Simulation summary

r²SCAN run on m-O2Zr, germanium substitutional on zirconium finished: Q_Bader(Ge), q = +2 = 2.53 e, Q_Bader(Ge), q = 0 = 2.49 e, Q_Bader(Ge), q = -2 = 1.43 e
r²SCAN run on AlRu in Pm-3m, no. 221, pure shear stress on the (110) plane in the [001] direction (remark: run without spin, though a magnetic state lies lower at the highest stress; past the first instability in r2SCAN) finished: true shear stress τ at γ = 21% = 18.7 GPa, true shear stress τ at γ = 24.5% = 18.7 GPa, true shear stress τ at γ = 28% = 18.3 GPa
r²SCAN+rVV10 with PBEsol's Born charges and ε∞ run on Sr-substituted rocksalt MgO (2 Sr_Mg per 16-f.u. cell), one quasi-random cell, stress-free, space group Fmmm, pseudocubic axes a ≤ b ≤ c, single domain at 0 K and fixed strain (remark: this method missed its lab check; r2SCAN+rVV10 misses the rise in permittivity seen in real (Be,Mg)O films) finished: smallest eigenvalue of the static dielectric tensor = 14.4, middle principal value of the diagonalised static permittivity tensor = 17.8, largest principal zero-frequency dielectric constant = 19.8
rev-vdW-DF2//r²SCAN+rVV10 run on HCHO adsorbed on hydroxylated monoclinic HfO2(-111), with 2.3 terminal OH and 2.3 bridging OH per nm², coverage 0.76 per nm², intact (remark: not checked against measurements; a bond of the surface opens) finished: binding energy to the surface (negative if bound) = -1.27 eV
harmonic transition-state theory on r²SCAN+rVV10//rev-vdW-DF2 run on NH* → H* + N* on NH-precovered Mo(110) (12.5 NH/nm²), simulation cell of 1.12 nm² in the surface plane (remark: the same calculation in rev-vdW-DF2 missed its lab check on clean surfaces' barriers; the layer rearranges into a higher form than its reference, and a lower one may exist) finished: decadic logarithm of the forward rate coefficient in s⁻¹ at 200 °C = -0.3, decadic logarithm of the forward rate coefficient in s⁻¹ at 300 °C = 2.1, decadic logarithm of the forward rate coefficient in s⁻¹ at 400 °C = 3.8
ωB97X-D3(BJ) run on gaseous TaCl2Br⁻, quartet, anion of: bromodichlorotantalum finished: q_Hirshfeld(Ta) = 0.06 e, Hirshfeld charge per Cl atom = -0.35 e, q_Hirshfeld(Br) = -0.36 e, Ta Hirshfeld spin population = 2.66, Hirshfeld spin population on each Cl atom = 0.11, Br Hirshfeld spin population = 0.12
r²SCAN+rVV10//rev-vdW-DF2 run on TaCl5_ads → TaCl4_ads + Cl_ads on silicon-terminated TaSi2(10-12) (remark: this method puts whole depositions too far uphill) finished: reaction energy at infinite separation of the adsorbed species = -0.50 eV
PBEsol on HSE06 geometries run on low quartz (O2Si), fluorine substitutional on oxygen complexed with a silicon-site vacancy, charge -2, spin 1/2, about C1 symmetry, nucleus: O with 2 Si at 1.61 to 1.65 Å, 2.64 Å from the atom with the most spin (remark: HSE06, which gave the structure, may spread the hole too far) finished: a_iso(¹⁷O) = -15.7 MHz, uniaxial hyperfine constant b of the oxygen-17 nucleus (A∥ = a + 2b) = -2.82 MHz, quadrupolar coupling constant χ of oxygen-17 = -5.35 MHz, Voronoi atomic spin population ρ = 0.018 electrons
r²SCAN run on interstitial H2 molecule in amorphous In-Ga-Zn oxide (In:Ga:Zn = 1:3:2), avg. of sites next to voids, EC − EF = 0, ref. H2(g) (remark: a learned potential made the glass; not checked against measurements) finished: formation energy of intact H2 in charge state 0 = 0.11 eV
HSE06 on r²SCAN geometries run on amorphous phase of In-Ga-Zn-O with 5:1:3 cation stoichiometry, O atom (bonded to 3 In and 1 Zn; 2.95 Å from the defect) at interstitial H (charge -1; as a hydroxyl; nearest metals Zn at 2.4 Å, Zn at 2.4 Å, In at 2.7 Å, In at 2.7 Å and Ga at 2.7 Å) (remark: such values missed their lab check; a learned potential made the glass; it may ionize in a larger cell; metals trap two of the electrons, and in HSE06 such forms are almost never as stable as charge +1; the sign means little, as η is near 1) finished: NQCC C_Q for ¹⁷O = -1.45 MHz
ωB97M-V//ωB97X-D3(BJ) run on gas-phase dissociative ionization e⁻ + Hf(OtBu)2 → Hf(OtBu) + OtBu⁺ (rearranged) + 2 e⁻ (remark: not checked against measurements) finished: thermochemical threshold at 0 K = 11.12 eV
ωB97M-V//ωB97X-D3(BJ) run on gas-phase dissociation Si2Cl6⁺ → SiCl3⁺ + SiCl3 (remark: not checked against measurements) finished: D(0 K) = 1.29 eV
PBEsol + SOC + Landauer transport run on bcc-W(110)/O/bcc-W(110) with an interfacial O areal density of 45.8 nm⁻², bottom layer named first, in-plane close-packed directions parallel (remark: the same calculation in r2SCAN missed its lab check on sharp joins of pure metals; an idealized interface; a lower structure may exist) finished: area-specific resistance = 79.3 fΩ m², ⟨R⟩, average electron reflection probability = 98.3 %, ballistic Landauer conductance per unit area = 0.01241 ×10¹⁵ S/m²
rev-vdW-DF2 run on SiHN(CH3)2 adsorbed on Co/Si-terminated CoSi(100) finished: net atoms-in-molecules (AIM) charge of the adsorbate = -0.03 e, adsorption-induced work function change at a coverage of one adsorbate per 1.17 nm² = -0.77 eV, highest unscaled harmonic adsorbate frequency ω_max = 3025 1/cm
CCSD(T)//ωB97X-D3(BJ) run on gas-phase dissociative ionization e⁻ + AlH(OMe) → AlH⁺ + OCH3 + 2 e⁻ (remark: not checked against measurements) finished: thermochemical threshold at 0 K = 11.73 eV
r²SCAN-D4/SMD//B3LYP-D4 with no outer waters and a literature proton hydration energy run on aqueous half-reaction [Fe(C2H5NO2)(OH)(H2O)4]²⁺ + e⁻ ⇌ [Fe(C2H4NO2)(H2O)4]⁺ + H2O, ligand, in any protonation state: glycinate (remark: the same calculation in ωB97M-V/SMD missed its lab check; the method's mean absolute error on like measurements is 0.26 V) finished: E° vs SHE = 0.34 V
r²SCAN ΔSCF on r²SCAN+rVV10 geometries run on Ru(0001), with a quarter layer of O in hcp hollows (2×2), N atom (bonded to 2 C and Hf, and to Ru of the surface; one of 2 alike) of intact adsorbed Hf(NMe2)4, coverage 0.99 per nm² (remark: its lab check passed, but had no case like this) finished: Fermi-referenced N 1s XPS binding energy calibrated to a single measured peak = 397.57 eV
RPBE run on silicon monovacancy on the mixed silicon–titanium termination of Mn5Si3-type Ti5Si3(10-11), lowest-energy termination, no surface reconstruction (remark: the same calculation in r2SCAN missed its lab check on pure metals' adatoms; a lower path may exist; uses lower magnetic states in which it wasn't relaxed) finished: migration barrier parallel to [010] = 1.97 eV, diffusion activation energy parallel to [010], including the defect formation energy, for the stoichiometric crystal at 300 °C = 2.31 eV, barrier height for migration crosswise to [010] = 1.98 eV, activation energy Q for diffusion transverse to [010], formation plus migration, at exact stoichiometry and 300 °C = 2.31 eV
r²SCAN with semicore states run on amorphous In-Zn mixed oxide with a molar In-to-Zn ratio of 1:1, O atom (bonded to 1 In and 3 Zn at 1.91 to 2.23 Å), no defects, quench #4 (remark: such values missed their lab check; a learned potential made the glass) finished: NQCC C_Q for ¹⁷O = 2.96 MHz
transition-state theory on ωB97M-V//r²SCAN+rVV10 (no better than guessing on published processes) run on amorphous Si3N4 (4.3 NH2 and 4.3 NH per nm²) relative to amorphous SiO2 (4.1 OH per nm²), initial uptake of tetrakis(dimethylamido)molybdenum with no inhibitor, precursor pressure at the surface 10 Pa (remark: r2SCAN+rVV10 missed its lab check on sticking probabilities; first steps on ideal surfaces, not a film's selectivity; one patch of a glass that a learned potential made; the reference surface relaxed to a lower form; the slab has a lower form; this approach missed its lab check on selectivity; uptake on SiO2 may be too high) finished: log10 of the uptake selectivity for Si3N4 over SiO2 (ratio of rates) at 150 °C = -5.0, log10 of the uptake selectivity for Si3N4 over SiO2 (ratio of rates) at 250 °C = -5.3, log10 of the uptake selectivity for Si3N4 over SiO2 (ratio of rates) at 350 °C = -5.5
LAK on r²SCAN geometries run on amorphous In-Ga-Zn oxide (In:Ga:Zn = 3:1:1), Ga atom (bonded to 4 O at 1.83 to 1.90 Å), defect-free, quenched sample 4 (remark: such values missed their lab check; a learned potential made the glass; the sign means little, as η is near 1) finished: ⁷¹Ga C_Q = -12.9 MHz
LC-ωPBE-D3(BJ)/SMD//B3LYP-D4 with no outer waters run on aqueous ligand exchange [HfF2(H2O)6]²⁺ + F⁻ → [HfF3(H2O)5]⁺ + H2O (remark: the same calculation in ωB97M-V/SMD missed its lab check; the method's mean absolute error on like measurements is 8.8 log units; a structure keeps a stray imaginary mode) finished: base-10 logarithm of the binding constant K at 25 °C = 22.5
r²SCAN run on amorphous Ga-Zn mixed oxide with a molar Ga-to-Zn ratio of 1:2, Zn atom (neighbours O at 1.92, 1.92 and 2.05 Å; H at 1.63 Å; nearest metal Zn at 2.60 Å; 1.63 Å from the defect) at an O vacancy holding one H (charge -1; as H on metal; the missing O was bonded to 4 Zn; nearest metals Zn at 1.6 Å, Zn at 1.8 Å, Zn at 1.9 Å, Zn at 2.1 Å and Zn at 2.9 Å) (remark: not checked against measurements; a learned potential made the glass; it may ionize in a larger cell; metals trap two of the electrons, and in HSE06 such forms are almost never as stable as charge +1; without the cell's charged background, about 0.2 eV higher per unit of positive charge; with the core hole its sign may differ) finished: Zn 1s XPS binding energy shift (initial-state approximation) referenced to the mean of all Zn sites in the defect-free film = 0.33 eV, change in the atom's initial-state Zn 1s binding energy on introducing the defect = 0.12 eV
HSE run on interstitial N in a stack of monoclinic ZrO2(010) between TiN(001) electrodes, 2.0 Å from the electrode's outer plane at interface 1, 9.2×10¹³ per cm² (remark: one site in one model; the defect moves or rebonds away from this site; only its sign was checked against measurements) finished: ΔΦB,n (> 0 when the effective work function increases) = 0.44 eV
binary-encounter-Bethe (BEB) theory on Hartree-Fock orbitals with an ωB97M-V threshold run on gaseous CH2FO, name: fluoromethoxy radical (remark: not checked against measurements) finished: total cross section for ionization by electron impact at 15 eV = 0.0877 Å², total cross section for ionization by electron impact at 20 eV = 0.587 Å², total cross section for ionization by electron impact at 30 eV = 1.97 Å², total cross section for ionization by electron impact at 50 eV = 3.54 Å², total cross section for ionization by electron impact at 70 eV = 4.18 Å², total cross section for ionization by electron impact at 100 eV = 4.44 Å²
r²SCAN on r²SCAN+rVV10 geometries run on amorphous AlN, reaction Al-N + NH3 → Al-NH2 + H-N of one molecule with one Al-N bond, at one 2.06 Å bond picked for a low transition state, with the attacked Al bonded to 5 N, and the leaving N to 4 Al at angles of 99°, 116° and 137° to the bond (remark: barely checked against measurements; a learned potential made the glass; other bonds change too; probably about 0.2 eV too low, to judge by coupled cluster on molecules; the search is unsure in glasses with a metal) finished: barrier height ΔE‡ relative to the infinitely separated molecule and glass = 0.91 eV
HSE06 + Boltzmann transport with a constant mean free path run on Au2CaGe2 in I4/mmm, no. 139, r2SCAN-relaxed structure (remark: the same calculation in r2SCAN missed its lab check) finished: ordinary RH (B ∥ a, B → 0, 295 K) = 1.47 ×10⁻¹⁰ m³/C, ordinary part of the weak-field Hall coefficient at 295 K for H//c (RH < 0 if electron-like) = -0.633 ×10⁻¹⁰ m³/C, ordinary RH at 295 K (low-field limit, directional average, negative if electron-like) = 0.772 ×10⁻¹⁰ m³/C
rev-vdW-DF2 run on splitting of adsorbed Ta(NH)Cl4 into adsorbed Ta(NH)Cl3 and one chlorine adatom on the nitrogen-terminated (10-11) plane of epsilon-phase TaN (remark: the path may not begin at the reactant's pose) finished: stretched Ta-Cl bond length in the TS geometry (bond breaking) = 3.10 Å, transition-state imaginary-mode wavenumber with immobile slab atoms, sign dropped = 44 1/cm, net charge on the adsorbate at the saddle point (Bader partitioning) = -1.40 e, ZPVE correction to the forward barrier height = -0.01 eV
rev-vdW-DF2 run on the reaction COOH* → CO2* + H* on Al-terminated Al3Ti(110) (remark: this method missed its lab check; further bonds break past the saddle) finished: intrinsic activation energy of the surface step, from the adsorbed reactant = 0.61 eV
ωB97M-V//r²SCAN+rVV10 run on amorphous Si3N4, surface groups: 4.3 NH2/nm² + 4.3 NH/nm², tricarbonyl(trimethylenemethane)ruthenium adsorbed on a full inhibitor layer of benzenethiol (bound by PhSH + NH2* → C6H5S* + NH3; 3.4 per nm²), lateral cell area: 1.16 nm² (remark: not checked against measurements; one patch of a glass that a learned potential made; the slab has a lower form) finished: adsorption energy for molecular (undissociated) adsorption, negative if favorable = -0.58 eV
transition-state theory on r²SCAN+rVV10 run on dimerized Si(100)-(2×1) surface saturated with one H atom per dimer atom, reaction SiHCl3 → SiHCl2* + Cl* (opening one of the surface's Si-Si bonds), supercell area 1.18 nm², p_gas = 10 Pa (remark: this method missed its lab check on sticking probabilities; a lower path may exist; with estimated vibrations) finished: common logarithm of the net per-site reaction rate in s⁻¹ at 150 °C, competition from other reactions ignored = -26.1, common logarithm of the net per-site reaction rate in s⁻¹ at 250 °C, competition from other reactions ignored = -21.0, common logarithm of the net per-site reaction rate in s⁻¹ at 350 °C, competition from other reactions ignored = -17.5, common logarithm of the net per-site reaction rate in s⁻¹ at 450 °C, competition from other reactions ignored = -15.0
HSE06-D3(BJ)//r²SCAN+rVV10 with a ωB97M-V cluster correction run on (2×1) Si0.5Ge0.5(100) with one hydrogen atom chemisorbed on each atom of the surface dimers, etch step (*Ge)(*GeH)(*Si)SiF + HF(g) + H2O(g) → (*GeH)(*Si)SiF2 + *GeH + H2O(g) (HF breaking the Si-Ge back bond, with H2O as the proton's relay), scission of the 2.39 Å bond at the Si center initially coordinated by one F (1.61 Å), one Si (2.36 Å) and two Ge (2.39, 2.46 Å), 1.22 nm² cell (remark: r2SCAN+rVV10 missed its lab check on barriers; a higher saddle may lie on the way; one random arrangement of the alloy; the saddle covers only a later part of the step; the saddle covers only part of the step) finished: reverse activation barrier with respect to the adsorbed final state = 1.44 eV